Calculated properties

The O vacancy neighboring a Mg-for-Hf substitution in monoclinic hafnium(IV) oxide (charge -1, spin 1/2, on the O site with 3 Hf at a mean 2.08 Å, about C1 symmetry, nucleus: Hf with 6 O at 2.04 to 2.23 Å, 3.39 Å from the atom with the most spin) was studied in DD-PBE0 on HSE06 geometries (remark: hardly checked against measurements for such a metal; the orbital term is left out, and may be large; the isotropic part lacks core polarization), where its isotropic ¹⁷⁷Hf hyperfine coupling a equals 123 MHz and its axial ¹⁷⁷Hf hyperfine coupling b (A∥ = a + 2b) equals 10.8 MHz.